Simulation summary

With PBEsol+D3, we obtain for hexagonal MgSrSi4 in P6/mmm, #191 an atomic volume of 18.6 A^3/atom.
With r²SCAN, we obtain for rhombohedral Zn4BeSSe4 in R3m, #160 (lattice parameters set to BeCd4SSe4 values) a lowest ω_opt(Γ) (< 0 if imaginary) of 40.86 cm^-1, a relative permittivity ε_r (electronic contribution, averaged over directions) of 6.320 and a n_avg (long-wavelength limit, mean over directions) of 2.514.